| formula | symmetry | theory | polaron effective mass mp* (holes) [m_0] |
|---|---|---|---|
| tetragonal MgZnTe2 | I-42d | r2SCAN+rVV10 and r2SCAN | 0.82 |
| orthorhombic Cu3NbSe2S2 | Cmm2 | r²SCAN | 0.87 |
| rhombohedral ZnIn2SnO6 | R3 | r²SCAN | 12 |
| tetragonal MgCdSn2As4 | I-4 | r2SCAN+rVV10 and r2SCAN | 0.34 |
| tetragonal CuGaSnSe4 | I-4 | r2SCAN+rVV10 and r2SCAN | 0.87 |
| monoclinic AgInGa4Te8 | C2 | r2SCAN+rVV10 and r2SCAN | 0.42 |
| monoclinic CdZnS2 | Cm | r²SCAN | 0.85 |
| tetragonal CuZn2GaTe4 | I-42m | r2SCAN+rVV10 and r2SCAN | 0.47 |
| CdI2-type HfS2 | - | r2SCAN+rVV10 and r2SCAN | 1.3 |
| rhombohedral Cd4ZnS5 | R3m | r²SCAN | 1.2 |
| tetragonal ZnIn2GeN4 | I-42m | r²SCAN | 1.3 |
| orthorhombic Ba3GaS4Cl | Pnma | r2SCAN+rVV10 and r2SCAN | 3.3 |
| monoclinic SiO2 | P21/c | r²SCAN | 14 |
| orthorhombic Cu2CdSiTe2Se2 | Fmm2 | r2SCAN+rVV10 and r2SCAN | 0.45 |
| monoclinic Lu15ScO24 | C2 | r²SCAN | 12 |
| monoclinic ZrMo2O8 | C2/m | r2SCAN+rVV10 and r2SCAN | 9.0 |